Calculated properties

| crystal | functional | remark | log10 k$_{f}$(200 °C) in s⁻¹ | log10 k$_{f}$(300 °C) in s⁻¹ | log10 k$_{f}$(400 °C) in s⁻¹ | base-10 logarithm of the per-site reverse rate constant in s⁻¹ at 300 °C and unit coverages | log10 of the reaction probability per incident gas molecule at 300 °C |
|---|---|---|---|---|---|---|---|
| splitting of chemisorbed SiBr$_{3}$CH$_{3}$ into adsorbed SiBr$_{2}$CH$_{3}$ and a bromine adatom on Si-terminated NbSi$_{2}$(10$\bar{1}$2) | harmonic transition-state theory on optB88-vdW//rev-vdW-DF2 | the same calculation in rev-vdW-DF2 missed its lab check on barriers; the surface itself rearranges | 8.5 | 9.2 | 9.7 | -1.1 | -3.1 |